* Sr2CN2F2 (P-3m1): r²SCAN min. optical phonon freq. at Γ (imag. as negative) 69.40 cm⁻¹, phonon thermal conductivity κ_ph in the plane normal to c at 300 K 6.556 W/m-K
* CdI2-type silicon(IV) sulfide (P-3m1), +2.25% [11-20] uniaxial strain, lateral dimensions fixed: HSE06+D3(BJ) min. optical phonon freq. at Γ (imag. as negative) 245.8 cm⁻¹